Calculated properties

Ti$_{4}$CO$_{5}$ (P-1), manganese dopant on a titanium site (MnTi) (next to 1 C and 5 O), 1 out of 12 by HSE06 hybrid DFT => density of states within about 0.4 eV of the Fermi level 0.149 states/eV per atom, spin polarisation near the Fermi level 0.85 %, net spin moment of the cell 5.008 μB, largest spin moment on one atom 4.168 μB
WGe$_{2}$ (I4/mmm), nickel dopant on a germanium site (NiGe), 10% Ni substitution by optB86b-vdW => density of states within about 0.4 eV of the Fermi level 0.425 states/eV per atom
CaLaCo$_{4}$P$_{4}$ (101) surface (P4/mmm), 14.2 Å slab by vdW-DF-C09 => density of states within about 0.2 eV of the Fermi level 0.651 states/eV per atom, spin polarisation near the Fermi level 11.24 %, largest spin moment on one atom 0.544 μB
Mg$_{3}$TiRh$_{4}$ (11-20) surface (R-3m), 8.7 Å slab by HSE06 hybrid DFT => density of states within about 0.2 eV of the Fermi level 0.322 states/eV per atom
MgTiO3 (P-1), neutral O vacancy (next to 2 Mg and 2 Ti), 30-atom cell, from the pure elements by HSE06 hybrid DFT (remark: doubtful: it includes the strain energy of another functional's geometry) => formation energy 6.13 eV
LiSnS$_{2}$ (10-10) surface (R-3m), 4.3 Å slab by HSE06 hybrid DFT (remark: doubtful: a label or description may not fit the structure that was computed) => calculated band gap 1.68 eV
Hf$_{4}$TaNb$_{3}$N$_{4}$ (I4mm) by r2SCAN meta-GGA => formation energy -1.23 eV per atom
LaZn2GeC (Cmcm) by r2SCAN meta-GGA => formation energy -0.18 eV per atom
NiAl$_{5}$ (110) surface (P4/mmm), 9.9 Å slab by DFT-LDA (remark: doubtful: it includes the strain energy of another functional's geometry) => surface energy 1.30 J/m²
NdRhSi$_{3}$ (100) surface (I4mm), 4.2 Å slab by mBEEF => surface energy 1.25 J/m²
CoOsF6 (R-3), (11-20) surface, 10.4 Å film by DFT (PBEsol) => ionization energy 6.69 eV
Ba$_{4}$AgIn (P4/mmm), cadmium dopant on a silver site (CdAg), 1 out of 4 by r2SCAN+SOC => density of states within about 0.4 eV of the Fermi level 0.971 states/eV per atom
MgCd$_{2}$Zn$_{3}$Se$_{6}$ (Cm) by r2SCAN+SOC => formation energy -0.90 eV per atom
Ti$_{4}$Al$_{5}$ (I4/mmm) by DFT (PBEsol) => density of states within about 0.2 eV of the Fermi level 0.832 states/eV per atom
Ti$_{3}$Pt$_{5}$ (110) surface (P4/mmm), 11.7 Å slab by HSE06 hybrid DFT => calculated band gap 0.00 eV
TiCoAgAl (P4mm), (110) surface, 12.1 Å film by HSE06 hybrid DFT => density of states within about 0.2 eV of the Fermi level 0.487 states/eV per atom